Computed values

Within PBEsol on r2SCAN+rVV10 geometries, a zero-bias junction of FE ZrO2(001) (Pca2_1) with Ti-terminated TiN(111) on both sides (6 cation layers, rock-salt TiN strained to match the film, abrupt interfaces, single domain, polarization referenced to cubic fluorite) (remark: the same calculation in r2SCAN+rVV10 missed its lab check; the film is so thin that its interfaces distort its middle; includes any change in the interface's bonding) is found to have a Φn(P away from electrode) − Φn(P toward electrode) of 0.23 eV.